| Compound | Symmetry | System | Method | Workfunction [eV] |
|---|---|---|---|---|
| (0 2 1) Ti4GaC2 surface | Cmcm | Ga termination above Ti | r²SCAN | 4.17 |
| (0 1 0) MgPdSi surface | P2_1/c | MgPdSi termination above MgPdSi | r²SCAN | 4.23 |
| (0 1 0) Y6Ir2O surface | P2_1/c | 2 Y termination above Ir | r²SCAN | 2.87 |
| (0 0 1) CaAu surface | Cmcm | CaAu termination above CaAu | r²SCAN | 3.05 |
| (0 0 1) RhCuGa2 surface | Cmme | a half layer of Cu termination above Ga | r²SCAN | 4.56 |
| (1 0 0) B2 FeCo surface | Pm-3m | Fe termination above Co | r²SCAN | 3.84 |
| (1 0 0) AgTe3 surface | Im-3m | AgTe3 termination above AgTe3 | r2SCAN+rVV10 | 4.60 |
| (1 0 0) CsCl-type CaPd surface | - | a half layer of Pd termination above Ca | r²SCAN | 4.01 |
| LaAlSi2 | P-3m1 | (10-12) surface, ending in Al over LaSi2 | r²SCAN | 3.47 |
| (0 0 1) Ca4YS5 surface | I4/mmm | CaS termination above CaS and YS | r²SCAN | 2.25 |
| Ti2V2Ru | I4/mmm | (101) surface, ending in Ti over V | r²SCAN | 3.43 |
| (1 0 0) WBe22 surface | Fd-3m | 4 Be termination above 2 Be | r²SCAN | 4.84 |
| (0 0 1) CaIrGe3 surface | I4mm | a half layer of Ge termination above 2 Ge | r²SCAN | 4.74 |
| (0 0 1) Ge2SbTe4 surface | C2/m | Ge termination above Te | r2SCAN+rVV10 | 4.80 |
| (11-20) Zr6NiBi2 surface | P-62m | Zr termination above 2 Zr | r²SCAN | 3.77 |
| RhGa3 | Cmcm | (010) surface, ending in Ga over 2 Ga | r²SCAN | 4.28 |
| (10-10) MnCo3Ga2 surface | P-3m1 | MnCo2Ga termination above Co2Ga2 | r²SCAN | 4.47 |
| (1 1 0) Sc6Zr2N surface | C2/c | Sc termination above Sc2N | r²SCAN | 3.01 |
| SrAgZn | Imm2 | (101) surface, ending in 2 Zn over 2 Ag | r²SCAN | 3.69 |
| (0 0 1) Ca2Ir2InSn3 surface | Cm | In termination above CaIr | r²SCAN | 3.98 |
| half-Heusler ErAuSn | F-43m | (311) surface, ending in half a plane of Au over Sn | r²SCAN | 4.11 |
| (0001) Zr5In2C3 surface | R-3m | In termination above Zr and C | r²SCAN | 4.26 |
| (1 1 0) Au4Al surface | P2_13 | Au termination above Au, Au, Au and AuAl | r²SCAN | 4.89 |
| (0 0 1) TiBi2 surface | Fddd | 2 Bi termination above Bi | r²SCAN | 4.49 |